Simulation summary

## (001)-oriented Ba2P surface (Fd-3m), 6.6 Å thick film
PBEsol+D3(BJ)-ATM results
surface energy: 0.45 J/m2

## CsScCdCl6 (P312), (11-20) surface, 6.7 Å film
DFT-LDA results
remark: doubtful: it includes the strain energy of another functional's geometry
surface energy: 0.23 J/m2

## K3ScTa2O9 (P-3m1), neutral vacant O site (next to 1 Sc and 1 Ta), 30-site supercell
optB88-vdW results
density of states within about 0.4 eV of the Fermi level: 0.386 states/eV per atom

## V2GaC (P63/mmc), Ge substituting for Ga, 1 in 8
PET-MAD-S 1.6 (machine-learned potential) results
substitution energy: 0.16 eV

## Sc4ZrCu (P4/mmm), neutral N in an interstitial position, 24 atoms per supercell, pure elements as reference
DFT (r2SCAN) results
defect formation energy: -4.18 eV

## (001)-oriented Y2PbTe4 surface (C2/m), 20.4 Å thick film
hybrid DFT (HSE06) results
ionization energy: 5.81 eV

## MgSc4Ag5 (P4/mmm)
vdW-DF3-opt2 results
remark: doubtful: it includes the strain energy of another functional's geometry
energy of formation: -0.31 eV/atom

## CdZn3STe3 (Amm2)
DFT (PBEsol) results
remark: doubtful
static permittivity: 11.6

## (100)-oriented Sc4SbTe3 surface (I4/mmm), 11.6 Å thick film
DFT (PBEsol) results
work function: 3.65 eV

## Ti2Ta2Ru3Cu (R3m), Ag on the Cu site, sublattice concentration 1/4
DFT (PBEsol) results
substitution energy: 0.86 eV

## SrSe (strontium selenide) (P6_3/mmc)
r²SCAN0 results
calculated band gap: 3.59 eV
measured: SrSe (NaCl structure, Fm-3m): band gap 3.81 eV (2 K, indirect, X-Gamma)

## HfNb2Te6 (C2/m), sheet, 2 ML
rVV10 results
density of states within about 0.2 eV of the Fermi level: 0.672 states/eV per atom

## ScAu8Ga2 (C2/m), (001) surface, 13.0 Å film
hybrid DFT (HSE06) results
remark: doubtful: it includes the strain energy of another functional's geometry
surface energy: 0.81 J/m2

## K2SrCd2O4 (C2/m), Rb on the K site, sublattice concentration 1/6
r²SCAN+SOC results
substitution energy: 0.16 eV

## (110)-oriented SnSeTe surface (Pnma), 7.8 Å thick film
DFT-LDA results
remark: doubtful: it includes the strain energy of another functional's geometry
surface energy: 0.37 J/m2

## Y2ScNiCu2Al3 (Amm2), neutral Sc on the Y site, 36 atoms per supercell, pure elements as reference
DFT (r2SCAN) results
defect formation energy: -0.01 eV

## RhZnSb (F-43m), Bi on the Sb site, sublattice concentration 1/8
rMS-RPBEl results
remark: doubtful: it includes the strain energy of another functional's geometry
substitution energy: 0.72 eV

## Hf4InTe8 (R-3m), neutral vacant Hf site (site 2 of 2), 26-site supercell
MS1 results
density of states within about 0.4 eV of the Fermi level: 0.370 states/eV per atom

## Pt2NiAg (P4/mmm)
MACE-MPA-0 (machine-learned potential) results
energy of formation: -0.02 eV/atom

## Y8CTe3S3 (R-3m), neutral Te-on-Y antisite (5-fold site), 30-atom cell
DFT (r2SCAN) results
density of states within about 0.4 eV of the Fermi level: 0.404 states/eV per atom

## (110)-oriented NbRu5Al4 surface (P4/mmm), 6.4 Å thick film
DFT (PBEsol) results
work function: 4.81 eV

## Eu2Zn4Si3Ge (Amm2)
DFT (PBEsol) results
energy of formation: -0.44 eV/atom

## Sr3Ga4 (Immm), (010) surface, 9.4 Å film
DFT (r2SCAN) results
work function: 2.91 eV

## AgCuAl2S4 (I-42m)
r²SCAN+D3(BJ)-ATM results
calculated smallest direct gap: 1.875 eV

## RbSr2TaO5 (Immm), (010) surface, 9.4 Å film
hybrid DFT (HSE06) results
surface energy: 1.07 J/m2

## InGaAl4P2Sb4 (Cm)
r²SCAN+D3(BJ)-ATM+SOC results
volume: 26.6 Å³/atom

## K2TeBr4 (I4/mmm)
hybrid DFT (HSE06) results
energy of formation: -1.26 eV/atom

## (001)-oriented Ba2NiO4 surface (I4/mmm), 12.9 Å thick film
MACE-MPA-0 (machine-learned potential) results
surface energy: 0.45 J/m2

## (010)-oriented Cd3S2Te surface (Fdd2), 12.8 Å thick film
hybrid DFT (HSE06) results
calculated smallest direct gap: 2.159 eV

## (110)-oriented InAl5 surface (P4/mmm), 10.4 Å thick film
GAM results
work function: 4.07 eV

## SrAu4Sb (F-43m), neutral B interstitial, 24-atom cell
DFT (r2SCAN) results
density of states within about 0.4 eV of the Fermi level: 0.287 states/eV per atom

## NiSbO2 (C2221), (110) surface, 8.8 Å film
hybrid DFT (HSE06) results
remark: doubtful
calculated band gap: 0.60 eV